Simulation summary

A Cl atom (in Cl5Si2; bonded to Si; one of 5 alike) of the adsorbed product of the step O-H* + Si2Cl6 → O-Si(SiCl3)Cl2* + HCl (SiCl3 = trichlorosilyl) on Si0.5Ge0.5(100), with OH on each dimer's Si and H on its Ge, on alternate sides of the row (coverage 0.82 per nm²) was studied in r2SCAN+rVV10 (remark: one random arrangement of the alloy; the product may have lower forms), where its bond length d(Cl-Si) equals 2.05 Å and its vertical offset Δz from the highest non-H atom of the pre-adsorption surface equals 2.1 Å.
A Cl atom (in Cl3Si; bonded to Si; one of 2 alike) of reacted SiCl4 (split into Cl3Si (on Ga and N) and Cl (on Ga)) on clean GaN(10-10) slab (surface concentration Γ = 1.01 nm⁻²) was studied in r2SCAN+rVV10 (remark: other products may be lower), where its bond length d(Cl-Si) equals 2.02 Å and its vertical offset Δz from the highest non-H atom of the pre-adsorption surface equals 2.9 Å.
Within r2SCAN+rVV10, a Cl atom (in ClH2Si; bonded to Si, and to Al of the surface) of reacted SiH2Cl2 (split into ClH2Si (on Al and F) and Cl (on Al)) on AlN(0001) surface with three F atoms per four surface Al atoms (surface concentration Γ = 1.00 nm⁻²) (remark: the slab has an unscreened polarization field; other products may be lower) is found to have a bond length d(Cl-Si) of 2.10 Å, a d(Cl–Al_surf) of 2.42 Å and a vertical offset Δz from the highest non-H atom of the pre-adsorption surface of 0.6 Å.
Within r2SCAN+rVV10, a Cl atom (bonded to Si of the surface) of reacted BCl3 (split into BCl2F (with F from the slab, with no bond to the surface) and Cl (on Si)) on Si(111) surface with each outermost Si atom capped by one F atom (surface concentration Γ = 0.87 nm⁻²) (remark: an idealized termination; other products may be lower) is found to have a d(Cl–Si_surf) of 2.06 Å and a vertical offset Δz from the highest non-H atom of the pre-adsorption surface of 0.5 Å.